Computed values

r2SCAN+rVV10//rev-vdW-DF2 run on H2O adsorbed on Mo(110) precovered with 2.3 (Cp) per nm², 1.75 nm² cell (remark: the same calculation in rev-vdW-DF2 missed its lab check on clean surfaces; the clean surface's cell may differ in width) finished: change in adsorption energy relative to the clean surface (positive = weaker binding) = 0.13 eV
r2SCAN+rVV10 run on antiparallel bilayer of SnSe2 with its upper layer shifted 5/12 of the cell's long diagonal from AbC CbA stacking, under a vertical pressure of 8 GPa, sites lettered from the bottom, anions in capitals, AbC AcB is at 1/3 (remark: not checked against measurements) finished: enthalpy difference ΔH with respect to the AbC AcB stacking order = 50.04 meV per unit cell, interlayer distance between facing atomic planes = 2.456 Å, potential step ΔV (upper minus lower vacuum) = 67.9 mV
a collision-limit estimate on r2SCAN-D4//PBE0-D3(BJ) run on gas-phase reaction BMe2(dmae) → BMe2 + dmae, dmae: 2-dimethylaminoethoxo (remark: not checked against measurements) finished: upper-limit estimate of log10(k∞ / s⁻¹) at T = 200 °C = -35.2, upper-limit estimate of log10(k∞ / s⁻¹) at T = 300 °C = -25.3, upper-limit estimate of log10(k∞ / s⁻¹) at T = 400 °C = -18.3
HSE06-D3(BJ)//r2SCAN+rVV10 run on amorphous SiO₂ with 4.1×10¹⁴ OH/cm², reaction O-H* + Ru(acac)3 → O-Ru(acac)2* + Hacac (Ru(acac)3 = tris(acetylacetonato)ruthenium) at a full inhibitor layer of bis(dimethylamino)dimethylsilane (bound by SiMe2(NMe2)2 + H* → SiC4H12N* + C2H7N; 2.1 per nm²), less one molecule per cell,, 1.45 nm² of surface per supercell (remark: not checked against measurements; one patch of a glass that a learned potential made; the reference layer relaxed to a lower form; the slab has a lower form) finished: TS energy relative to separated reactants = 0.00 eV, Ea from the adsorbed state = 1.33 eV, adsorbed-product state energy with respect to the isolated reactants = -0.57 eV, ΔE, separated reactants → separated products = 0.50 eV
r2SCAN-D4//ωB97X-D3(BJ) run on the gas-phase dissociative electron attachment e⁻ + HfMeF → HfMe⁻ + F (remark: not checked against measurements; the spin-orbit correction may lower a closed shell slightly too much) finished: thermochemical threshold at 0 K = 6.65 eV
DFT (r2SCAN) run on low-density a-InGaZnO₄ model with ρ = 4.75 g·cm⁻³, In atom (bonded to 5 O; 3.92 Å from the defect) at an O vacancy holding one H (charge -1; as H on metal; the missing O was bonded to 1 In, 1 Ga and 1 Zn; nearest metals In at 2.0 Å, Zn at 2.0 Å, Ga at 2.0 Å, Ga at 3.0 Å and Zn at 3.7 Å) (remark: such values missed their lab check, which had only other elements; a learned potential made the glass; it may ionize in a larger cell; metals trap two of the electrons, and in HSE06 such forms are almost never as stable as charge +1) finished: indium-115 quadrupolar coupling C_Q = 307 MHz, electric-field-gradient (EFG) asymmetry η = 0.18
DFT-PBEsol run on the (213) twin boundary in C11b WSi2 (remark: not checked against measurements) finished: grain boundary energy = 1.009 J/m2
PBEsol on HSE06 geometries run on monoclinic HfO2(001) on amorphous SiO2, O vacancy with 2 La in place of 2 Hf beside it (charge -2; 1.0 Å into the monoclinic HfO2 from the interface; nearest its centre are La at 1.7 Å, La at 1.9 Å and O at 2.1 Å) in a stack (remark: atoms' shifts narrowly missed their lab check; one small model of the interface; includes a wider rearrangement of the stack) finished: initial-state O 1s XPS shift produced by the defect at a single atomic site 2.1 Å from its center = -0.16 eV, defect-induced O 1s core-level binding energy shift (initial-state approximation, single atom at 2.8 Å from the defect centre, 3rd highest in value of 3 groups there) = -1.74 eV, change in O 1s binding energy on introducing the defect (initial-state model, single-atom value, 2nd highest among 3 kinds of site 2.8 Å from the defect centre) = -0.98 eV, initial-state contribution to the defect-induced O 1s binding-energy shift ΔEB of an individual atom 2.8 Å from the defect center (algebraically largest of 3 distinct shifts at that distance) = -0.18 eV, defect-induced initial-state O 1s binding-energy shift for one atom 2.9 Å from the defect center (lower-valued of 2 site types at that distance) = -0.80 eV, defect-induced initial-state O 1s binding-energy shift for one atom 2.9 Å from the defect center (higher-valued of 2 site types at that distance) = -0.33 eV
scalar-relativistic r2SCAN run on isolated neutral Sc–Hf atom pair, sign convention: + for a positive Hf end, state: lowest found finished: dipole moment μ at an interatomic distance of 0.7 Å = -0.11 D, dipole moment μ at an interatomic distance of 0.8 Å = -1.18 D, dipole moment μ at an interatomic distance of 0.9 Å = -0.34 D, dipole moment μ at an interatomic distance of 1 Å = -0.10 D, dipole moment μ at an interatomic distance of 1.1 Å = -0.10 D, dipole moment μ at an interatomic distance of 1.2 Å = -0.15 D
scalar-relativistic PBE0 run on isolated neutral Sr–Ba atom pair, lowest unrestricted SCF solution located (remark: unlike r2SCAN's) finished: twice the total spin projection (2S_z) at 0.6 Å = 2, twice the total spin projection (2S_z) at 1.3 Å = 4, twice the total spin projection (2S_z) at 1.5 Å = 2, twice the total spin projection (2S_z) at 1.6 Å = 2, twice the total spin projection (2S_z) at 3.5 Å = 0.00
rev-vdW-DF2 run on solid Hf(mmp)2(OtBu)2, molecular crystal, space group P212121, 4 formula units per primitive cell, an ordered model of a disordered crystal finished: calculated density = 1.560 g/cm^3, min(a, b, c) = 9.866 Å, intermediate lattice parameter = 10.701 Å, length of the longest crystallographic axis = 21.418 Å
r2SCAN+rVV10 run on bare (0001) face of ruthenium, reaction HfI4 → HfI3* + I* at a full inhibitor layer of trimethoxy(propyl)silane (bound by Si(nPr)(OMe)3 → SiC6H15O3* + ½ H2; 1.9 per nm²), less one molecule per cell,, 1.57 nm² of surface per supercell (remark: not checked against measurements; an unconfirmed saddle) finished: TS energy relative to separated reactants = -5.07 eV, Ea from the adsorbed state = 0.11 eV, increase in TS energy caused by the inhibitor, relative to the uninhibited surface, each at its best site = 0.51 eV